Simulation summary

[RPBE] orthorhombic W2CoB2 [Immm] (remark: not checked against measurements): spin-summed Fermi surface area = 27.5 Å⁻², average Fermi velocity = 4.00 ×10⁵ m/s, density of states at the Fermi level = 0.507 states/(eV atom)
[r2SCAN + SOC] cubic dirhodium phosphide [Fm-3m] (remark: not checked against measurements): spin-summed Fermi surface area = 31.7 Å⁻², average Fermi velocity = 9.12 ×10⁵ m/s, density of states at the Fermi level = 0.304 states/(eV atom)
[RPBE] orthorhombic Pd2B [Pnnm] (remark: not checked against measurements): spin-summed Fermi surface area = 25.7 Å⁻², average Fermi velocity = 7.59 ×10⁵ m/s, density of states at the Fermi level = 0.301 states/(eV atom)
[r2SCAN + SOC] Pd2Be [I4/mmm] (remark: not checked against measurements): spin-summed Fermi surface area = 33.4 Å⁻², average Fermi velocity = 9.39 ×10⁵ m/s, density of states at the Fermi level = 0.294 states/(eV atom)
[DFT (r2SCAN)] Heusler LiRhGa2 (remark: not checked against measurements): spin-summed Fermi surface area = 37.3 Å⁻², average Fermi velocity = 9.60 ×10⁵ m/s, density of states at the Fermi level = 0.341 states/(eV atom)
[DFT-PBEsol] tetragonal iridium oxide [P42/mnm] (remark: not checked against measurements): spin-summed Fermi surface area = 25.8 Å⁻², average Fermi velocity = 3.77 ×10⁵ m/s, density of states at the Fermi level = 0.465 states/(eV atom)
[TASK] C49 titanium disilicide [Cmcm] (remark: not checked against measurements): spin-summed Fermi surface area = 13.4 Å⁻², average Fermi velocity = 5.42 ×10⁵ m/s, density of states at the Fermi level = 0.234 states/(eV atom)
[hybrid DFT (HSE06)] hexagonal PdBi [P63/mmc] (remark: not checked against measurements): spin-summed Fermi surface area = 29.4 Å⁻², average Fermi velocity = 12.1 ×10⁵ m/s, density of states at the Fermi level = 0.353 states/(eV atom)